With rev-vdW-DF2//r2SCAN+rVV10, we obtain for the etch reaction 1/2 Cu2O(s) + Htfac(g) → Cu(tfac)(g) + 0.5 H2O(g) (tfac = trifluoroacetylacetonate) of bulk Cu2O (Pn-3m) (remark: only r2SCAN+rVV10 has a lab check's verdict) an overall reaction energy per atom removed of 1.67 eV.
Calculations on the etch reaction ZnF2(s) + 2 HCl(g) → ZnCl2(g) + 2 HF(g) of solid ZnF2 (P42/mnm) with rev-vdW-DF2//r2SCAN+rVV10 (remark: only r2SCAN+rVV10 has a lab check's verdict) yield an overall reaction energy per atom removed of 0.96 eV.
With ωB97M-V//r2SCAN+rVV10, we obtain for the reaction Zn* + 2 H(Me2amd)(g) → Zn vacancy holding 2 H + Zn(Me2amd)2(g) (Me2amd = N,N'-dimethylacetamidinate) at a top Zn atom (originally bonded to 3 O) on pristine wurtzite ZnO(10-10) (1.34 nm² cell) (remark: r2SCAN+rVV10 missed its lab check on which materials etch) an overall reaction energy per atom removed of 0.10 eV.
Calculations on the reaction Hf* + 4 F* + 3 SiH4(g) → Hf vacancy + HfH3F(g) + 3 SiH3F(g) at a top Hf atom (originally bonded to 6 F) on amorphous-phase HfF4 (1.39 nm² cell) with ωB97M-V//r2SCAN+rVV10 (remark: r2SCAN+rVV10 missed its lab check on which materials etch; one site of one small amorphous model) yield an overall reaction energy per atom removed of 6.28 eV.
With RPBE//r2SCAN+rVV10, we obtain for the reaction Zr* + 4 F* + 3 Hhfac(g) → ZrF(hfac)3(g) + 3 HF(g) at the added Zr atom (originally bonded to 6 F) on β-ZrF4(100) with one added ZrF4 unit (1.54 nm² cell) (remark: r2SCAN+rVV10 missed its lab check on which materials etch) an overall reaction energy per atom removed of 0.68 eV.
Calculations on the reaction Zr* + 4 F* + HBr(g) → Zr vacancy + ZrF3Br(g) + HF(g) at a top Zr atom (originally bonded to already come out onto the surface, 6.4 Å from its site, and has 6 F) on fluorinated monoclinic ZrO2(-111), with 18.0 F per nm² (in a rebuilt form of the surface, 1.33 nm² cell) with HSE06-D3(BJ)//r2SCAN+rVV10 (remark: r2SCAN+rVV10 missed its lab check on which materials etch; the surface has many rebuilt forms, and lower ones may exist; the surface is metastable, as it has a lower form) yield an overall reaction energy per atom removed of 2.58 eV.
Calculations on the etch reaction MgCl2(s) + CH4(g) → MgCl(CH3)(g) + HCl(g) of solid MgCl2 (R-3m) with ωB97M-V//r2SCAN+rVV10 (remark: only r2SCAN+rVV10 has a lab check's verdict) yield an overall reaction energy per atom removed of 4.87 eV.
Calculations on the reaction Zr* + 4 F* + 2 Sn(acac)2(g) → Zr vacancy + ZrF2(acac)2(g) + 2 SnF(acac)(g) at a top Zr atom (originally bonded to 6 F) on amorphous-phase ZrF4 (1.39 nm² cell) with RPBE//r2SCAN+rVV10 (remark: r2SCAN+rVV10 missed its lab check on which materials etch; one site of one small amorphous model) yield an overall reaction energy per atom removed of 0.51 eV.
Calculations on the etch reaction LaCl3(s) + NH3(g) → LaCl3(NH3)(g) of solid LaCl3 (P63/m) with r2SCAN+rVV10 yield an overall reaction energy per atom removed of 2.23 eV.
Calculations on the reaction Al* + 3 F* + CO(g) → AlF3(CO)(g) at the added Al atom (originally bonded to 5 F) on α-AlF3(01-12) with a single AlF3 ad-unit (1.92 nm² cell) with ωB97M-V//r2SCAN+rVV10 (remark: not checked against measurements) yield an overall reaction energy per atom removed of 2.70 eV.
Calculations on the reaction Y* + 3 F* + 2 CH4(g) → Y vacancy + YF(CH3)2(g) + 2 HF(g) at a top Y atom (originally bonded to 3 O and 3 F) on surface-fluorinated bixbyite Y2O3(111) (F coverage: 3.1 atoms/nm²) (1.94 nm² cell) with ωB97M-V//r2SCAN+rVV10 (remark: r2SCAN+rVV10 missed its lab check on which materials etch) yield an overall reaction energy per atom removed of 14.43 eV.
Calculations on the reaction Hf* + 4 F* + 3 SiBr4(g) → Hf vacancy + HfFBr3(g) + 3 SiFBr3(g) at a top Hf atom (originally bonded to 6 F) on amorphous-phase HfOF2 (1.39 nm² cell) with ωB97M-V//r2SCAN+rVV10 (remark: r2SCAN+rVV10 missed its lab check on which materials etch; one site of one small amorphous model) yield an overall reaction energy per atom removed of 2.02 eV.
With r2SCAN+rVV10, we obtain for the etch reaction ZnCl2(s) + 2 CH3CN(g) → ZnCl2(CH3CN)2(g) of bulk ZnCl2 (Pna21) an overall reaction energy per atom removed of 0.36 eV.
Calculations on the reaction Ga* + 3 F* + 2 CO(g) → Ga vacancy + GaF3(CO)2(g) at a top Ga atom (originally bonded to 3 F and 2 O) on F-terminated β-Ga2O3(010) (11.6 F/nm²) (1.37 nm² cell) with r2SCAN+rVV10 (remark: not checked against measurements; the surface is metastable, as it has a lower form) yield an overall reaction energy per atom removed of 3.96 eV.
With rev-vdW-DF2//r2SCAN+rVV10, we obtain for the etch reaction CoCl2(s) + 2 H(Me2amd)(g) → Co(Me2amd)2(g) + 2 HCl(g) (Me2amd = N,N'-dimethylacetamidinate) of bulk CoCl2 (R-3m) (remark: only r2SCAN+rVV10 has a lab check's verdict; another spin state is close in energy) an overall reaction energy per atom removed of 1.96 eV.
With RPBE//r2SCAN+rVV10, we obtain for the etch reaction Ir(s) + 2 HCl(g) + CO(g) → IrCl2(CO)(g) + H2(g) of bulk Ir (Fm-3m) (remark: only r2SCAN+rVV10 has a lab check's verdict) an overall reaction energy per atom removed of 0.78 eV.